Computed values

| Crystal | Case | Method | Remark | Harmonic band position averaged over modes with intensities as weights [cm^-1] |
|---|---|---|---|---|
| α-cristobalite SiO2(101) slab bearing 4.9 single silanols (≡Si-OH) per square nanometer of surface | band of the skeletal bend at CH bonded to two C and Ru (mixed with the antisymmetric Ru-C stretch of CH bonded to two C and Ru; the lower in wavenumber of 2 such; 2 modes per cell) at the reacting site before the step O-Ru(C5H5)* + H2O → O-Ru(OH)* + CpH (earlier: RuCp2 binds at O-H and loses Cp as CpH), in-plane cell area of 1.6 nm² | DFT (PBEsol) | such values missed their lab check in r2SCAN+rVV10 | 567 |